We ran rev-vdW-DF2 on Rh(C$_{2}$H$_{4}$)$_{2}$ adsorbed on the Al/Rh termination of RhAl(110) and found that its net Bader charge on the adsorbate is -0.71 e, its work function change on adsorption (one adsorbate per 1.01 nm²) is -0.68 eV and its highest harmonic wavenumber of the adsorbate is 3123 cm-1.
We ran r2SCAN+rVV10//rev-vdW-DF2 on the reaction Ir(acac)2* + O* → Ir(acac)* + CH3C(O)2CHC(CH3)O* on Ir(111) (acac: acetylacetonate) (remark: this method puts whole depositions too far uphill) and found that its reaction energy (each species adsorbed separately) is 0.00 eV.
When aniline adsorbed on Si(110) surface with each topmost Si atom capped by one hydrogen atom (1.25 nm² of surface per supercell) is calculated with r2SCAN+rVV10, the change in the cell's dipole moment on adsorption (positive if its positive end points outward) is -0.10 e Å, the zero-point correction to the adsorption energy is 0.02 eV and the harmonic entropy of adsorption (250 °C, 1 bar) is -160 J/(mol K).
We ran PBEsol Born charges on the cell's unreacted O-H bonds (5, held in place) around the step O-H* + SiH2I2 → O-SiH2I* + HI on α-cristobalite SiO$_{2}$(101) surface with 4.9 single silanol groups per nm² (computational cell 1.6 nm² in area) (remark: not checked against measurements; rough, from few k-points) and found that its summed infrared intensity of their stretches (before the step, field normal to the surface) is 34 km/mol.
When the gas-phase dissociative electron attachment e⁻ + SnMe3(OSiH3) → SnMe3⁻ + SiH3O is calculated with B2GP-PLYP-D3(BJ)//ωB97X-D3(BJ) (remark: not checked against measurements), the thermochemical threshold energy at 0 K is 2.91 eV.
When interstitial C in RuSi (space group Pm-3m) is calculated with PBEsol (remark: not checked against measurements), the formation energy relative to that of C's most stable site (extreme Ru-rich limit, where a native defect costs no energy) is 0.82 eV, the formation energy relative to that of C's most stable site (extreme Si-rich limit, where a native defect costs no energy) is 0.81 eV and the formation energy relative to that of C's most stable site (chemical potentials midway between their two extremes) is 0.05 eV.
We ran r2SCAN + Landauer transport on the bcc Mo(110) / 29 O atoms per nm² / hcp Ru(0001) junction (stacking from bottom to top, 14:15 coincidence cell, strain ≤ 1.4%, close-packed rows rotated by 11° from one crystal to the next) (remark: this method missed its lab check on sharp joins of pure metals; an idealized interface; a lower structure may exist) and found that its specific resistance of one spin channel alone (spin up) is 34.6 fΩ m² and its specific resistance of one spin channel alone (spin down) is 32.3 fΩ m².
When Si nitride Si-N bond cleavage by HF2⁻ (Si(NH2)3-NHSi(OH)3 cluster, aqueous phase) (extra explicit waters: 3, etchant: 1 M, mechanism: associative) is calculated with ωB97M-V/SMD//B3LYP-D4 (remark: this method missed its lab check), the electronic energy of the third intermediate relative to the separated reactants (adduct) is -88.4 kJ/mol, the electronic energy of the fourth transition state relative to the separated reactants (Si-N breaks) is -80.2 kJ/mol and the electronic energy of the product complex relative to the separated reactants is -136.8 kJ/mol.
When Cl loss from MoO$_{2}$Cl$_{2}$* to form MoO$_{2}$Cl* and Cl* on the Si-terminated (112) facet of tetragonal-phase MoSi$_{2}$ already carrying 16.9 Si adatoms per nm² (slab area 1.24 × 10⁻¹⁴ cm² per cell) is calculated with rev-vdW-DF2 (remark: the layer has a lower arrangement that the search missed; the surface itself rearranges; counts from the reactant's rearranged layer), the Mo-Cl distance in the transition state (breaking bond) is 3.08 Å, the magnitude of the transition state's imaginary frequency (rigid slab) is 68 cm-1, the net Bader charge on the adsorbate in the transition state is -1.58 e and the zero-point correction to the forward barrier is -0.01 eV.
When the electron-impact fragmentation of MoF$_{5}$(NH$_{2}$) gas into the anion MoF$_{5}$⁻ and the cation NH$_{2}$⁺ is calculated with B2GP-PLYP-D3(BJ)//ωB97X-D3(BJ) (remark: not checked against measurements), the thermochemical threshold energy at 0 K is 10.16 eV.
We ran HSE06+rVV10 on r2SCAN+rVV10 geometries on single V adatom on freestanding single-layer h-BN with an B-centred tetravacancy (central B and its three neighbours removed) (remark: the same calculation in r2SCAN+rVV10 missed its lab check) and found that its binding energy (at its deepest site, against the free atom, positive if bound) is 2.34 eV and its energy relative to an adatom on the pristine sheet (at its deepest site) is -1.79 eV.
We ran r2SCAN+rVV10 on Mo(CO)6 adsorbed on a full inhibitor layer of 2,2,6,6-tetramethyl-3,5-heptanedione (enol) (bound by Hthd → C11H19O2* + ½ H2; 1.3 per nm²), less one molecule per cell, on bare W(110) (1.48 nm² cell) (remark: not checked against measurements; the adsorbed molecule has taken so much charge that it has all but reacted) and found that its molecular adsorption energy (negative if bound) is -5.75 eV.